- trigonal ZrSn₃S₃Se₅ (P3m1, trigonal), same cell size and shape as TiSn₃S₃Se₅: rev-vdW-DF2 theoretical direct band gap 0.762 eV